{"compound": "monoclinic ZnLuF5", "space_group": "C2/c", "method": "PBE0", "theoretical minimum vertical gap between the valence and conduction bands [eV]": 8.23, "ρ [g/cc]": 5.56, "energy above the convex hull of competing phases [meV per atom]": 24}